Calculated properties

| formula | space group | case | theory | remark | substitution energy [eV] |
|---|---|---|---|---|---|
| LiZnBO3 | P-1, triclinic | Si-for-B substitution (Si_B) (site 2 of 2), 1 in 8 | r2SCAN | - | 1.67 |
| Mg3Y3Ir2Zn | P31m, trigonal | Zr-for-Y substitution (Zr_Y), 1 in 9 | vdW-DF-cx | doubtful: it includes the strain energy of another functional's geometry | 0.45 |
| TlSe-type InGaSe2 | - | Sn-for-Ga substitution (Sn_Ga), 1 in 8 | PBEsol | - | 1.13 |
| Ru2NiCu | P4/mmm | Mn substituting for Cu, 1 in 9 | r2SCAN | doubtful: the cells may be in different spin or electronic states, so their differences needn't come from the stated change | -1.03 |
| SrAuSi | P-6m2, hexagonal | Ga-for-Si substitution (Ga_Si), 1 in 8 | r2SCAN+SOC | - | 0.09 |
| La4SnSb2 | I-42d, tetragonal | In-for-Sn substitution (In_Sn), 1 in 4 | r2SCAN | - | 0.87 |
| Pd3B | Pnma, orthorhombic | Cu-for-Pd substitution (Cu_Pd) (13-fold site), 1 in 24 | PET-OMat-S (machine-learned potential) | - | 0.37 |
| MgScRhZn | F-43m | Cu substituting for Rh, 1 in 8 | LDA | doubtful: it includes the strain energy of another functional's geometry | 0.97 |